DFT results

According to AM05, Ca2TiO4 (Pbam) has a hole conductivity effective mass (directional harmonic mean) of 1.238 m_e.
According to HISS+SOC, ZnAg2Cl4 (I-42m, #121) has a computed bandgap energy of 4.58 eV.
At the PBEsol level, ZnFeZr2 (P4/mmm, #123) shows a polycrystalline longitudinal sound velocity of 4.883 km/s, a shear sound speed (polycrystalline) of 2.197 km/s and an elastic-constant Debye temperature TD of 288.8 K.
At the PET-OMat-S (machine-learned potential) level, PtMoGe (P2_1/m, #11) shows a V/N of 15.7 A^3/atom.
At the rMS-RPBEl level, ScLaCa2 (P4mm, #99) shows a formation energy per atom of 0.09 eV atom⁻¹.
At the PBEsol level, Rh4FeGe3 (P4/mmm, #123) (constrained to the FeCo4Ge3 lattice) shows a magnetic moment per atom of 0.42 μB/atom.
At the PET-MAD-S 1.6 (machine-learned potential) level, Sc4Ga2CN (P-3m1) shows an elastic stiffness coefficient c44 of 55.06 GPa, a polycrystalline Poisson's ratio ν (Hill average) of 0.230, a polycrystalline longitudinal sound velocity of 6.276 km/s, a shear sound speed (polycrystalline) of 3.717 km/s and an elastic-constant Debye temperature TD of 482.9 K.
At the r²SCAN level, WTi2C2Si (P-6m2, #187) shows a formation energy per atom of -0.68 eV atom⁻¹.